Simulation summary

monoclinic HfO2, Nb_Hf–Sc_Hf complex, charge -1, spin 1/2, about C1 symmetry, nucleus: Hf with 7 O at 2.02 to 2.26 Å, 3.39 Å from the atom with the most spin; r2SCAN on HSE06 geometries; site spin magnetisation (Voronoi-cell integration): 0.009 electrons